Computed values

Task: estimate the DFT (r2SCAN) result for NaBiSe2 (P3m1).
Answer: cell volume per atom 33.4 Å^3/atom

Task: estimate the r²SCAN+D3(BJ) result for HfZrTa2Se8 (P2/m).
Answer: cell volume per atom 23.5 Å^3/atom